{"formula": "α-quartz GeO2", "sg": "P3_121", "case": "(Al(Ge) + Si(Ge)) complex, charge 0, spin 1/2, about C1 symmetry, nucleus: O with 1 Si at 1.60 Å and 1 Al at 1.70 Å, 2.72 Å from the atom with the most spin", "xc": "HSE06", "remark": "HSE06, which gave the structure, may spread the hole too far", "principal ¹⁷O hyperfine value (smallest in size) [MHz]": 4.87, "principal ¹⁷O hyperfine value (middle in size) [MHz]": 5.13, "principal ¹⁷O hyperfine value (largest in size) [MHz]": -15.7, "core-polarization part of the isotropic ¹⁷O hyperfine coupling [MHz]": 5.61}
{"formula": "Zr-doped PbTiO3 perovskite (6 Zr replacing Ti per 8 f.u.)", "case": "one quasi-random cell, stress-free, space group Cc, pseudocubic axes a ≤ b ≤ c, single domain at 0 K and fixed strain", "xc": "PBEsol", "remark": "the same calculation in r2SCAN+rVV10 missed its lab check; the cell is polar, so this may be a frozen ferroelectric's response", "mean static permittivity": 87.3, "static permittivity along a": 98.9, "static permittivity along b": 98.9, "static permittivity along c": 64.0}
{"formula": "alpha-quartz SiO2", "sg": "P3_221", "case": "(Ge(Si) + N(O)) complex, in its lowest form at each charge", "xc": "r2SCAN", "remark": "the supercell may bias an open shell's anisotropy; not checked against measurements", "lowest principal value of the elastic dipole (positive if it expands the crystal) (charge +1, Fermi level at the valence band top) [eV]": -0.8, "middle principal value of the elastic dipole (positive if it expands the crystal) (charge +1, Fermi level at the valence band top) [eV]": 1.7, "highest principal value of the elastic dipole (positive if it expands the crystal) (charge +1, Fermi level at the valence band top) [eV]": 2.5}
{"formula": "second transition state in the aqueous cleavage of the Si-C bond of SiF3-C≡CH (a cluster model of a low-k film, as made or after a plasma) by acid hydrolysis with H3O⁺", "case": "3 further explicit waters, etchant at 1 mol/L, associative path; at this point: Si-C breaks and H transfer", "xc": "ωB97M-V/SMD//B3LYP-D4", "Si-C Wiberg bond order (bond to the leaving group)": 0.41, "intrinsic atomic orbital charge on the central Si [e]": 2.01, "intrinsic atomic orbital charge on the leaving C [e]": -0.51}
{"formula": "clean Si0.5Ge0.5(100)-p(2×2) with buckled dimers", "case": "F atom (bonded to Ge of the surface) of reacted SF6 (split into F3S (on Ge), F (on Ge) and 2 × F (on Si)), coverage 0.82 per nm²", "xc": "r2SCAN on r2SCAN+rVV10 geometries", "remark": "one random arrangement of the alloy; other products may be lower", "Bader charge of F (ground state) [e]": -0.70, "Bader charge of F (with the core hole, counting its charge) [e]": 0.01, "adsorbate's gain of Bader electrons with the core hole (which overstates the charge transfer)": 0.25}
{"formula": "Si-substituted GaSb (F-43m, Ga-site dopant fraction 6.25%, dopant concentration 1.1×10²¹ cm⁻³)", "case": "periodic array of neutral dopants, at the undoped r2SCAN+rVV10 lattice, no spin-orbit coupling", "xc": "LAK on r2SCAN geometries", "remark": "not checked against measurements", "Fermi level above the conduction band edge (undoped host with as many electrons in rigid bands) [eV]": 0.571, "density of states at the Fermi level (undoped host with as many electrons in rigid bands) [per eV per cm³]": 6.7e+21}
{"formula": "cristobalite-like GeSe2", "sg": "I-42d", "case": "Ru(Ge) defect", "xc": "DD-RSH-CAM", "distance from the Ru atom to its nearest neighbour, Se (charge -3) [Å]": 2.35, "displacement of the Ru atom from the lattice site (charge -3) [Å]": 0.56}
{"formula": "clean RuAl(110)", "case": "ordered monolayer of the alkyne C10H18 (R-C≡CH → RCC* + ½ H2, R = octyl), 3.19 molecules per nm², 2 per cell", "xc": "r2SCAN+rVV10 on rev-vdW-DF2 geometries", "remark": "this kind of calculation missed its lab check; r2SCAN+rVV10's magnetism here may be an artefact; such changes were mostly too negative", "change in work function on coating [eV]": -1.11}
{"formula": "clean Rh(111)", "case": "W atom (in Cl2OW; bonded to O and 2 Cl, and to 2 Rh of the surface) of reacted WOCl4 (split into Cl2OW (on Rh) and 2 × Cl (on Rh)), coverage 1.01 per nm²", "xc": "PBEsol ΔSCF on r2SCAN+rVV10 geometries", "remark": "its lab check passed, but had no case like this; its calibration, in a metal, may not carry over; other products may be lower; less sure for a transition metal in a compound", "core-level W 4f7/2 binding energy (from the Fermi level, calibrated to one measured line) [eV]": 32.71}
{"formula": "otherwise clean InAs(001)-β2(2×4)", "case": "reaction C2H5* + H* → C2H6(g) (recombinative desorption) at a threefold atom at the trench's edge and the dimer atom that it bears (In-C2H5 and As-H), 2.96 nm² cell", "xc": "rev-vdW-DF2//r2SCAN+rVV10", "remark": "not checked against measurements", "reaction energy (to the separated products) [eV]": -0.44, "reaction energy (to the adsorbed products, before desorption) [eV]": -0.69, "desorption energy of the gaseous product [eV]": 0.24}
{"formula": "a-InGaZnO4 at a low density of 5.24 g/cm³", "case": "O atom (bonded to 2 Ga and 1 Zn; 3.36 Å from the defect) at interstitial H (charge -1; as a hydroxyl; nearest metals Zn at 2.6 Å, In at 2.7 Å, Ga at 3.4 Å, Ga at 3.5 Å and Zn at 3.6 Å)", "xc": "LAK on r2SCAN geometries", "remark": "such values missed their lab check; a learned potential made the glass; metals trap two of the electrons, and in HSE06 such forms are almost never as stable as charge +1; includes a lasting rearrangement of the glass", "quadrupole coupling C_Q of ¹⁷O [MHz]": 3.56}
{"formula": "amorphous gallium-zinc oxide (1:1 Ga:Zn)", "case": "O atom (bonded to 2 Ga; 2.82 Å from the defect) at interstitial H (charge -1; as H on metal; nearest metals Zn at 1.6 Å, Zn at 1.8 Å, Ga at 3.1 Å, Ga at 3.1 Å and Zn at 3.3 Å)", "xc": "r2SCAN", "remark": "not checked against measurements; a learned potential made the glass; usually not the lowest form at this charge; without the cell's charged background, about 0.2 eV higher per unit of positive charge; with the core hole its sign may differ", "initial-state O 1s binding-energy shift (relative to its element's mean in the defect-free film) [eV]": -0.81, "initial-state O 1s binding-energy shift (relative to the same atom without the defect) [eV]": 0.02}